{"formula": "FeIr7", "sg": "Fm-3m, no. 225", "case": "at 10 GPa", "xc": "r2SCAN", "remark": "not the ground state", "spin polarization near EF [%]": 0.23, "highest spin magnetic moment among all atomic sites [μ_B]": 3.460}
{"formula": "Mn2CoSn", "sg": "F-43m, no. 216", "case": "under biaxial strain of +2% in the (111) plane, other dimensions fixed", "xc": "SCAN", "remark": "doubtful: the run may have ended in a false, metastable or unconverged electronic or spin state", "spin polarization near EF [%]": 68.22, "highest spin magnetic moment among all atomic sites [μ_B]": 3.839}
{"formula": "Li3IrO4", "sg": "Cmmm, no. 65", "xc": "PBEsol", "remark": "not the ground state; doubtful: two programs disagree under PBEsol", "spin polarization near EF [%]": -32.51}
{"formula": "TiNb2CN2", "sg": "P3m1, no. 156", "xc": "BEEF-vdW", "spin polarization near EF [%]": 22.14, "highest spin magnetic moment among all atomic sites [μ_B]": 0.425}
{"formula": "Mg3Sc4Ir", "sg": "P4/mmm", "xc": "r2SCAN", "spin polarization near EF [%]": 9.22}
{"formula": "ZrPdNiGa", "sg": "F-43m, no. 216", "case": "cell parameters taken from ZrPdNiSn", "xc": "HSEsol", "spin polarization near EF [%]": -0.61, "highest spin magnetic moment among all atomic sites [μ_B]": 0.260}
{"formula": "Mn4Ni4BiSb3", "sg": "P-43m", "xc": "TM", "remark": "doubtful", "spin polarization near EF [%]": 65.97}
{"formula": "CoCuAg8", "sg": "Cmmm", "case": "on the lattice of CoCuPt8", "xc": "r2SCAN", "spin polarization near EF [%]": -6.90, "highest spin magnetic moment among all atomic sites [μ_B]": 1.929}
{"formula": "MnPdNi4", "sg": "F-43m, no. 216", "xc": "vdW-DF-cx", "remark": "doubtful", "spin polarization near EF [%]": -23.70}
{"formula": "Sc3CoIn2", "sg": "P4/mmm, no. 123", "case": "(110) biaxial strain, ε = -1.2%", "xc": "PBEsol", "spin polarization near EF [%]": -3.47, "highest spin magnetic moment among all atomic sites [μ_B]": 0.833, "strain energy per atom [meV/atom]": 2.949, "average in-plane stress (tensile positive) [GPa]": -2.104}
{"formula": "NbWTiO9", "sg": "P3m1, no. 156", "xc": "r2SCAN", "spin polarization near EF [%]": -81.60}
{"formula": "MnNbAl", "sg": "P63/mmc, no. 194", "xc": "LDA", "spin polarization near EF [%]": -19.19, "highest spin magnetic moment among all atomic sites [μ_B]": 2.334}
{"formula": "InNbCu4", "sg": "F-43m, no. 216", "xc": "r2SCAN", "spin polarization near EF [%]": 75.18}
{"formula": "FeGaSi", "sg": "F-43m", "case": "on the lattice of FeGaGe", "xc": "HSEsol", "spin polarization near EF [%]": -17.31, "highest spin magnetic moment among all atomic sites [μ_B]": 2.182}
{"formula": "Ni7Ag", "sg": "Fm-3m, no. 225", "xc": "HSE06", "spin polarization near EF [%]": 21.24, "highest spin magnetic moment among all atomic sites [μ_B]": 1.202}
{"formula": "Pt6AuMn", "sg": "Fm-3m, no. 225", "xc": "LDA", "remark": "not the ground state", "spin polarization near EF [%]": -3.60, "highest spin magnetic moment among all atomic sites [μ_B]": 3.800}
{"formula": "NbRu2Fe", "sg": "I4/mmm, no. 139", "xc": "r2SCAN", "spin polarization near EF [%]": -30.89, "highest spin magnetic moment among all atomic sites [μ_B]": 3.477}
{"formula": "2H-VSe2", "sg": "P63/mmc", "xc": "optB88-vdW", "spin polarization near EF [%]": -43.13, "highest spin magnetic moment among all atomic sites [μ_B]": 0.934}
{"formula": "KTiF2Cl2", "sg": "P4/mmm, no. 123", "xc": "r2SCAN", "spin polarization near EF [%]": 99.54, "highest spin magnetic moment among all atomic sites [μ_B]": 0.768}
{"formula": "VF2Cl2", "sg": "P2/c", "case": "at 3 GPa", "xc": "rVV10", "spin polarization near EF [%]": 100, "highest spin magnetic moment among all atomic sites [μ_B]": 0.864}
{"formula": "YFeB", "sg": "P4/nmm", "xc": "LDA", "remark": "doubtful: the result may owe much to the strain of another method's geometry", "spin polarization near EF [%]": -27.51, "highest spin magnetic moment among all atomic sites [μ_B]": 1.212}
{"formula": "MgY2Cu", "sg": "P4mm, no. 99", "case": "cell parameters taken from MgY2Ag", "xc": "HSE06", "spin polarization near EF [%]": -0.49, "highest spin magnetic moment among all atomic sites [μ_B]": 0.459}
{"formula": "VFeSb", "sg": "P63/mmc", "case": "-3% uniaxial strain along [1-100]", "xc": "MS-PBEl", "remark": "doubtful", "spin polarization near EF [%]": 16.95, "highest spin magnetic moment among all atomic sites [μ_B]": 1.097}
{"formula": "ErFe2Si2", "sg": "I4/mmm, no. 139", "case": "(001) biaxial strain, ε = +1%", "xc": "rev-vdW-DF2+U", "spin polarization near EF [%]": 5.06, "highest spin magnetic moment among all atomic sites [μ_B]": 2.982}
{"formula": "LiNi", "sg": "R-3m, no. 166", "case": "cell parameters taken from MgNi", "xc": "optB86b-vdW", "spin polarization near EF [%]": -26.75, "highest spin magnetic moment among all atomic sites [μ_B]": 0.112}
{"formula": "CrFe5Ir2N2", "sg": "I4/mmm", "xc": "r2SCAN", "remark": "doubtful", "spin polarization near EF [%]": -53.63, "highest spin magnetic moment among all atomic sites [μ_B]": 2.794}
{"formula": "MnSb2", "sg": "I4/mcm, no. 140", "xc": "LDA (VWN)", "remark": "doubtful", "spin polarization near EF [%]": 9.46}
{"formula": "Sc4HfTiIn6", "sg": "I4/mmm", "xc": "PBEsol", "spin polarization near EF [%]": 14.94, "highest spin magnetic moment among all atomic sites [μ_B]": 0.367}
{"formula": "TiHg", "sg": "P4/mmm, no. 123", "xc": "OFR2", "spin polarization near EF [%]": 15.52, "highest spin magnetic moment among all atomic sites [μ_B]": 0.800}
{"formula": "L12-ordered NiPt3", "xc": "r2SCAN-L", "remark": "doubtful", "spin polarization near EF [%]": -44.35}
{"formula": "FePdPt2", "sg": "P4/mmm, no. 123", "case": "under uniaxial strain of +1.5% in the [110] direction, other dimensions fixed", "xc": "PBEsol", "remark": "doubtful", "spin polarization near EF [%]": -43.70}
{"formula": "CePdGa6", "sg": "P4/mmm, no. 123", "xc": "PBEsol", "spin polarization near EF [%]": 35.66, "highest spin magnetic moment among all atomic sites [μ_B]": 0.227}